Calculated properties

- Ga5Sb4As (space group R3m): PBE (remark: doubtful) density of states within about 0.2 eV of the Fermi energy 0.027 states/eV per atom
- InVTe₃ (space group P3m1, No. 156), -2% biaxial strain in the (0001) plane: LDA density of states within about 0.2 eV of the Fermi energy 0.686 states/eV per atom, spin polarisation of the electronic states near the Fermi level 90.10 %, maximum site-projected spin moment 2.434 μB
- TiCoNiSi₆ (space group P3m1, No. 156), at 2.5 GPa: LDA density of states within about 0.2 eV of the Fermi energy 0.263 states/eV per atom
- Pb₃GeSn₂ (space group I-4m2, No. 119), at 3 GPa: LDA density of states within about 0.2 eV of the Fermi energy 0.144 states/eV per atom
- Cu3Au-type MnZn₃: PBE (remark: not the ground state) density of states within about 0.2 eV of the Fermi energy 0.584 states/eV per atom, Fermi-surface average of vF 4.879 10⁵ m/s, spin polarisation of the electronic states near the Fermi level -30.04 %, Hill-averaged shear modulus GH 46.76 GPa, E_VRH 118.3 GPa, elastic constant C11 120.0 GPa
- ZrCr₂MoN₄ (space group P3m1, No. 156): r²SCAN (remark: not the ground state) density of states within about 0.2 eV of the Fermi energy 0.358 states/eV per atom, spin polarisation of the electronic states near the Fermi level 15.40 %, maximum site-projected spin moment 2.765 μB
- CaPt₅ (space group P6/mmm, No. 191), +2% biaxial strain in the (11-20) plane: r²SCAN density of states within about 0.2 eV of the Fermi energy 0.574 states/eV per atom
- C15b ZrNi₅, -1.2% biaxial strain in the (111) plane: PBE density of states within about 0.2 eV of the Fermi energy 1.150 states/eV per atom, spin polarisation of the electronic states near the Fermi level -21.39 %, maximum site-projected spin moment 0.256 μB, total energy per atom referenced to zero strain 4.090 meV per atom, mean in-plane normal stress in the tension-positive convention -4.199 GPa
- ZrTaNb₂N₄ (space group P3m1, No. 156), -2.4% biaxial strain in the (0001) plane: LDA density of states within about 0.2 eV of the Fermi energy 0.183 states/eV per atom, total energy per atom referenced to zero strain 29.97 meV per atom, mean in-plane normal stress in the tension-positive convention -19.55 GPa
- theta-TaN (space group P-6m2), +3% biaxial strain in the (0001) plane, other dimensions held: LDA density of states within about 0.2 eV of the Fermi energy 0.044 states/eV per atom, total energy per atom referenced to zero strain 50.23 meV per atom, mean in-plane normal stress in the tension-positive convention 24.15 GPa
- SnP₅, isolated sheet: r²SCAN density of states within about 0.2 eV of the Fermi energy 0.368 states/eV per atom
- Ta₃Ti₂C₅ (space group C2/m, No. 12): AM05 density of states within about 0.2 eV of the Fermi energy 0.305 states/eV per atom
- PtPdSi₂ (space group Pmmm, No. 47), on the lattice of PtPdNi2: PBE density of states within about 0.2 eV of the Fermi energy 0.542 states/eV per atom, Fermi-surface average of vF 4.901 10⁵ m/s
- SnSSe, isolated sheet, on the lattice of WSSe: PBEsol density of states within about 0.2 eV of the Fermi energy 0.543 states/eV per atom
- eta-Cu₂In, on the lattice of Ni2In: PW91 density of states within about 0.2 eV of the Fermi energy 0.179 states/eV per atom
- MnFe₂ (space group P-3m1, No. 164), -4.5% biaxial strain in the (0001) plane, other dimensions held: PBE density of states within about 0.2 eV of the Fermi energy 1.417 states/eV per atom, Fermi-surface average of vF 3.335 10⁵ m/s, total energy per atom referenced to zero strain 106.6 meV per atom, mean in-plane normal stress in the tension-positive convention -42.83 GPa
- Mo₂SSe₃ (space group P3m1, No. 156): rev-vdW-DF2 density of states within about 0.2 eV of the Fermi energy 0.379 states/eV per atom
- TaSn2S4Se2 (space group P3m1): PBEsol density of states within about 0.2 eV of the Fermi energy 0.259 states/eV per atom
- CoPdGeSi (space group Pmm2), on the lattice of CoNiGeSi: WC density of states within about 0.2 eV of the Fermi energy 0.491 states/eV per atom, Fermi-surface average of vF 3.518 10⁵ m/s, maximum site-projected spin moment 0.134 μB
- Fe2CoNiB4 (space group Pm), +2.4% shear strain between [100] and [010]: PBEsol density of states within about 0.2 eV of the Fermi energy 0.526 states/eV per atom, spin polarisation of the electronic states near the Fermi level -59.58 %, maximum site-projected spin moment 0.709 μB, total energy per atom referenced to zero strain 2.847 meV per atom, shear stress 4.942 GPa
- MnFeNi₆ (space group Pmm2, No. 25): LDA density of states within about 0.2 eV of the Fermi energy 1.111 states/eV per atom, spin polarisation of the electronic states near the Fermi level -25.47 %, maximum site-projected spin moment 2.780 μB
- AuGaSe₂ (space group P3m1, No. 156), at 2 GPa: LDA density of states within about 0.2 eV of the Fermi energy 0.299 states/eV per atom
- BaSnNb₂O₆ (space group P4/mmm, No. 123), on the lattice of PbSnNb2O6: LAK density of states within about 0.2 eV of the Fermi energy 0.295 states/eV per atom
- Zr₂NbO₆ (space group Immm, No. 71): PBEsol density of states within about 0.2 eV of the Fermi energy 0.619 states/eV per atom
- MnCoAlSi (space group F-43m, No. 216), +1.5% uniaxial strain along [111], other dimensions held: PBE (remark: doubtful) density of states within about 0.2 eV of the Fermi energy 0.751 states/eV per atom
- VCl (space group Fm-3m): SCAN (remark: not the ground state) density of states within about 0.2 eV of the Fermi energy 0.802 states/eV per atom, Fermi-surface average of vF 4.645 10⁵ m/s, spin polarisation of the electronic states near the Fermi level 63.40 %, maximum site-projected spin moment 2.937 μB
- HfZrN₂ (space group P4/mmm, No. 123): revTPSS density of states within about 0.2 eV of the Fermi energy 0.311 states/eV per atom, Fermi-surface average of vF 10.05 10⁵ m/s
- TaZr₂N₃ (space group I4/mmm, No. 139): r²SCAN density of states within about 0.2 eV of the Fermi energy 0.351 states/eV per atom
- Y2Re4SiGeC2 (space group Amm2), -1.2% biaxial strain in the (001) plane: PBEsol (remark: doubtful: the average over energy may be far from the value at the Fermi level itself, and can even change the other way) density of states within about 0.2 eV of the Fermi energy 0.498 states/eV per atom
- PbGe (space group P6₃mc, No. 186), -0.75% biaxial strain in the (11-20) plane: LDA (VWN) density of states within about 0.2 eV of the Fermi energy 0.182 states/eV per atom, Fermi-surface average of vF 4.863 10⁵ m/s
- FeRhPtAl (space group Pmmm, No. 47), at 3 GPa: optB88-vdW density of states within about 0.2 eV of the Fermi energy 0.796 states/eV per atom, Fermi-surface average of vF 2.833 10⁵ m/s, spin polarisation of the electronic states near the Fermi level -73.32 %, maximum site-projected spin moment 2.997 μB
- tungsten triselenide (space group Imma, No. 74): r²SCAN density of states within about 0.2 eV of the Fermi energy 0.514 states/eV per atom